Simulation summary

Formula	Symmetry	Case	Theory	Result
wurtzite ZnTe	P63mc	+5.4% shear strain between [1-100] and [11-20]	vdW-DF3-opt1	energy relative to the unstrained cell 5.832 meV/atom; shear stress 1.221 GPa
fergusonite LaNbO4	C2/c	-1% biaxial strain in the (010) plane	PBEsol	energy relative to the unstrained cell 2.313 meV/atom; mean in-plane stress, positive in tension -2.754 GPa
spinel cadmium indate	#227	[001] axis strained uniaxially by -0.5%	r²SCAN+D4	energy relative to the unstrained cell 0.090 meV/atom; uniaxial stress, positive in tension -0.415 GPa
cubic barium zirconate	#221	[001] axis strained uniaxially by +1%	PBEsol	energy relative to the unstrained cell 1.156 meV/atom; uniaxial stress, positive in tension 2.777 GPa